DFT results

HSE06 gives the In–Nb complex (InHf–NbHf) in monoclinic hafnium oxide [P2_1/c] (charge +1, spin 1/2, about C1 symmetry, nucleus: Nb with 7 O at 1.88 to 2.26 Å, part of the defect, 3.75 Å from the atom with the most spin) (remark: transition-metal guests' couplings missed their lab check) an isotropic part of the ⁹³Nb hyperfine tensor of -0.55 MHz and an axial part (A∥ − A_iso)/2 of the niobium-93 hyperfine tensor of 0.20 MHz.